When a surface O atom (bonded to Si, and to Si of the adsorbate; 0.1 Å above the adsorbate-free surface's top heavy atom) beside the adsorbed product of the step O-SiMe2(NMe2)* + H2O → O-SiMe(NMe2)(OH)* + CH4 (earlier: SiMe2(NMe2)2 binds at O-H and loses NMe2 as HNMe2) on α-cristobalite SiO₂ (101) with silanol number αOH = 4.9 nm⁻² (single silanols) (coverage 0.61 per nm²) is calculated with r²SCAN ΔSCF on r²SCAN+rVV10 geometries (remark: its lab check passed, but had no case like this; the product may have lower forms), the O 1s XPS binding energy referred to the vacuum level of the surface before adsorption and calibrated to a single measured peak is 537.79 eV, the O 1s relative binding energy (substrate line set to zero) is -0.19 eV, the initial-state O 1s chemical shift referenced to the substrate signal is -0.21 eV and the final-state (screening) contribution to the O 1s binding energy shift from the substrate line is 0.02 eV.